Simulation summary

Within PET-OMat-S (machine-learned potential), substitutional Re on the W site (Re_W) (site 3 of 3) in monoclinic AlW5Ta6 [#12] (1 out of 10) is found to have a substitution energy E_sub of -0.68 eV.
Within PBEsol, substitutional S on the B site (S_B) (next to 1 B and 2 C) in orthorhombic YB2C [#55] (1 out of 16) is found to have a substitution energy E_sub of 2.31 eV.
Substitutional In on the Mg site (In_Mg) in tetragonal Cu4La2MgSi3 [#115] (1 out of 4) was studied in PBEsol, where its substitution energy E_sub equals -0.29 eV.
Substitutional Ge on the Sb site (Ge_Sb) (site 3 of 3) in orthorhombic AlGa4Sb5 [#22] (1 out of 15) was studied in r2SCAN, where its substitution energy E_sub equals 0.25 eV.
Within PET-OMat-S (machine-learned potential), substitutional Ge on the Al site (Ge_Al) (next to 8 Al and 4 W) in tetragonal Al8AgWTi2 [#99] (1 out of 16) is found to have a substitution energy E_sub of 0.81 eV.
Within HSE06, substitutional Ga on the Si site (Ga_Si) in cubic palladium silicide (Pd2Si) [#225] (1 out of 8) (remark: doubtful: it includes the strain energy of another functional's geometry) is found to have a substitution energy E_sub of -0.11 eV.
Cd substituting for Ca in CaAl2O4 [P21/m] (1 in 4) was studied in r²SCAN+rVV10, where its substitution energy E_sub equals 4.47 eV.
Within PET-OMat-S (machine-learned potential), substitutional Ba on the Sr site (Ba_Sr) in orthorhombic Sn4Zn3CaSr2 [#21] (1 out of 6) is found to have a substitution energy E_sub of -0.21 eV.
Sn substituting for Si in W2Mo4C5Si [P3m1] (1 in 4) was studied in r2SCAN, where its substitution energy E_sub equals 2.20 eV.
Substitutional Br on the Cl site (Br_Cl) in tetragonal Bi4BaO6Cl2 [#139] (1 out of 4) was studied in r²SCAN+D3(BJ), where its substitution energy E_sub equals 0.30 eV.
Substitutional Nb on the Si site (Nb_Si) in monoclinic strontium orthosilicate (1 out of 4) was studied in HSE06, where its substitution energy E_sub equals 3.01 eV.
Si substituting for In in MgInGaO4 [Imma] (1 in 4) was studied in HSE06 (remark: doubtful: it includes the strain energy of another functional's geometry), where its substitution energy E_sub equals -0.95 eV.
Hf substituting for Zr (next to 3 Si and 4 Zn) in Zr2ZnSi [C2] (1 in 14) was studied in vdW-DF-cx (remark: doubtful: it includes the strain energy of another functional's geometry), where its substitution energy E_sub equals 0.15 eV.
Substitutional Sn on the Hf site (Sn_Hf) (site 1 of 2) in rhombohedral Hf2CSe [#160] (1 out of 14) was studied in HSE06 (remark: doubtful: it includes the strain energy of another functional's geometry), where its substitution energy E_sub equals 5.40 eV.
Substitutional Bi on the Mo site (Bi_Mo) in hexagonal MoBaO3 [#194] (1 out of 8) was studied in r²SCAN+SOC (remark: doubtful: it includes the strain energy of another functional's geometry), where its substitution energy E_sub equals 3.67 eV.
Substitutional Pb on the Mo site (Pb_Mo) in trigonal molybdenum phosphide (MoP) [#156] (1 out of 18) was studied in r²SCAN+rVV10, where its substitution energy E_sub equals 6.14 eV.
Within HSE06, substitutional Si on the N site (Si_N) (next to 2 Ga and 2 In) in monoclinic AlGa2In2N5 [#8] (1 out of 25) is found to have a substitution energy E_sub of 4.82 eV.
Sr substituting for Ba in BaCaZnSe3 [Cmcm] (1 in 6) was studied in vdW-DF-C09 (remark: doubtful: it includes the strain energy of another functional's geometry), where its substitution energy E_sub equals 0.33 eV.
Substitutional As on the Sn site (As_Sn) in hexagonal Sn3Cu10 [#176] (1 out of 6) was studied in PBEsol, where its substitution energy E_sub equals 0.51 eV.
Substitutional vanadium on the Ta site in tetragonal tantalum arsenide (TaAs) [#109] (1 out of 18) was studied in PET-MAD-S 1.6 (machine-learned potential), where its substitution energy E_sub equals 0.24 eV.
Within WC, substitutional P on the Te site (P_Te) (3-fold site) in Chevrel-phase Mo3Te4 (1 out of 16) (remark: doubtful: it includes the strain energy of another functional's geometry) is found to have a substitution energy E_sub of 0.74 eV.
Ag substituting for Pt in L12 Pt3In [Pm-3m] (1 in 24) was studied in PET-MAD-S 1.6 (machine-learned potential), where its substitution energy E_sub equals 0.53 eV.
Substitutional Sc on the Ti site (Sc_Ti) in monoclinic Ga2TiZr2 [#12] (1 out of 7) was studied in r2SCAN, where its substitution energy E_sub equals 0.04 eV.
Within r²SCAN+rVV10, substitutional Mn on the Cd site (Mn_Cd) (site 5 of 5) in monoclinic Cd8Se3Te5 [#8] (1 out of 16) (remark: doubtful: it includes the strain energy of another functional's geometry) is found to have a substitution energy E_sub of -0.17 eV.